Computed values

## monoclinic HfO2 (P21/c), S on O's site next to Sr on Hf's site, charge +2, on the O site with 3 Hf at 2.04 to 2.14 Å, atom: S with 2 O at 1.65 to 1.66 Å, 4 Hf at 2.47 to 3.28 Å and 1 Sr at 3.00 Å, part of the defect
PBEsol ΔSCF on r²SCAN geometries results
remark: such values missed their lab check, which had only other elements
S 2p core-level binding energy shift relative to substitutional S on the O site in charge state 0: 4.68 eV

## OH-terminated a-Al2O3, reconstructed, then dosed with HCl at 5.4 nm⁻², recoil ejection of AlCl3 from the surface, whole AlCl3 group kicked along the outward surface normal, 1 Al–O bond to the surface, group's Al atom 1.57 Å below the topmost atom, 1.11 nm² cell, 0 K
r²SCAN+rVV10 on r²SCAN geometries results
remark: not checked against measurements; a learned potential made the glass
frozen-geometry removal energy E_rem of neutral AlCl3: 4.88 eV

## AlAs (F-43m, No. 216), decohesion between adjacent (111) planes, interlayer spacing 2.46 Å at the cut, Al termination on one face and As on the other
r2SCAN results
rigid decohesion energy at an opening of 0.15 Å: 0.081 J/m2
rigid decohesion energy at an opening of 0.3 Å: 0.271 J/m2
rigid decohesion energy at an opening of 0.45 Å: 0.519 J/m2
rigid decohesion energy at an opening of 0.6 Å: 0.791 J/m2
rigid decohesion energy at an opening of 0.65 Å: 0.884 J/m2
rigid decohesion energy at an opening of 0.8 Å: 1.160 J/m2

## Ca-doped GaAs (F-43m, 3.4×10²⁰ cm⁻³, 1.56% of Ga sites substituted), periodic neutral impurities, r2SCAN lattice of the undoped host
r2SCAN results
average relative lattice constant change expected on relaxing the supercell: 0.251 %
dopant-induced linear strain normalized to dopant density: 7.32 Å^3

## an extra O atom in amorphous MoN, in one cell, at the most stable site, with nearby atoms Mo 2.11, Mo 2.12, Mo 2.12, Mo 2.15 Å away
r2SCAN results
remark: a most stable site has a host atom moved to another place, and a lower one may have been missed; a learned potential made the glass
O Bader charge: -1.19 e
approximate partial volume of O: 1.6 Å^3
largest single-atom displacement in the host matrix (species: N): 3.52 Å

## the aqueous conversion of [Y(SO4)(OH)(H2O)6] (dodecahedral, singlet, ligand bound by 1 sulfuryl O) to [Y(SO4)(OH)(H2O)4] (capped trigonal prismatic, singlet, ligand bound by 2 sulfuryl O), balanced by liquid water; ligand, in any protonation state: sulfate
ωB97M-V/SMD//B3LYP-D4 with 12 explicit outer waters and a learned potential's vibrations results
remark: not checked against measurements; unsure by about 10 kJ/mol
ΔG°(25 °C): 28.0 kJ mol⁻¹

## elementary step W(C2H5)Cl4* + H* → WCl4* + C2H6* on W(110)
rev-vdW-DF2 results
remark: this method missed its lab check; only an estimate, as no saddle converged
reaction barrier referenced to the separately adsorbed reactants: 1.43 eV

## MoBr4 on Si-terminated tetragonal MoSi2(112) with 19.4 preadsorbed Mo atoms per nm², slab cell with a surface area of 1.24 nm²
optB88-vdW//rev-vdW-DF2 results
remark: the same calculation in rev-vdW-DF2 missed its lab check on clean surfaces; a bond is so stretched that an adsorbate may be little more than its pieces; an adsorbed state may be short-lived; it may split as it lands
adsorbate binding energy (negative = attractive): -7.88 eV